DFT results

clean (111) facet of Cu, dicarbonyl(cyclopentadienyl)cobalt adsorbed on a full inhibitor layer of butanethiol (bound by BuSH → C4H9S* + ½ H2; 6.1 per nm²), 1.48 nm² supercell | r2SCAN+rVV10 | smallest separation between an Co atom of the molecule and an H atom of an inhibitor: 3.19 Å | precursor Co height above the top non-hydrogen atom of the undisturbed layer: 3.4 Å | Q_Bader(adsorbate): 0.00 e
amorphous SiO2 with 4.1 OH/nm², bis(N,N'-diisopropylacetamidinato)cobalt adsorbed on a full inhibitor layer of (dimethylamino)trimethylsilane (bound by SiMe3(NMe2) + H* → SiC3H9* + C2H7N; 2.8 per nm²), 1.45 nm² supercell | r2SCAN+rVV10 (remark: one patch of a glass that a learned potential made; the slab has a lower form) | smallest separation between an Co atom of the molecule and an H atom of an inhibitor: 2.91 Å | precursor Co height above the top non-hydrogen atom of the undisturbed layer: 2.7 Å | Q_Bader(adsorbate): 0.01 e